Computed values

r2SCAN meta-GGA predicts that an O atom (bonded to 2 In and 1 Ga; 3.86 Å from the defect) at an O vacancy holding two H (charge +2; as one H on metal and a hydroxyl; the missing O was bonded to 2 Ga and 1 Zn; nearest metals Ga at 1.8 Å, Ga at 1.9 Å, Zn at 2.5 Å, Zn at 3.9 Å and Ga at 3.9 Å) in amorphous InGaZnO4 (remark: not checked against measurements; a learned potential made the glass; without the cell's charged background, about 0.2 eV higher per unit of positive charge; with the core hole its sign may differ) has an initial-state O 1s core-level binding energy shift relative to the O average in the defect-free film of -0.08 eV and a change in the atom's initial-state O 1s binding energy on introducing the defect of -0.02 eV.